Simulation summary

Task: estimate the r2SCAN+U result for Cu2NiTeO6 in I212121.
Answer: K_0 167 GPa

Q: What does r2SCAN meta-GGA give for Fe4Al3 in I4/mmm?
A: The K_0 is 142 GPa.

Q: What does r2SCAN meta-GGA give for Mg18Hg17BeS36 in C2?
A: The K_0 is 59 GPa.

Task: estimate the r2SCAN+rVV10 result for calcium-ferrite-type CaGa2O4 in Pnma.
Answer: K_0 195 GPa

Q: What does r2SCAN+rVV10 give for Pr2Cu2Sn3 in Cmcm?
A: The K_0 is 80 GPa.

Q: What does r2SCAN meta-GGA give for Pt5InSi in P4/mmm?
A: The K_0 is 221 GPa.

Q: What does r2SCAN meta-GGA give for Cu4ZrTe4 in I-42m?
A: The K_0 is 55 GPa.

Q: What does r2SCAN+rVV10 give for CuSiSbTe in R3m?
A: The K_0 is 64 GPa.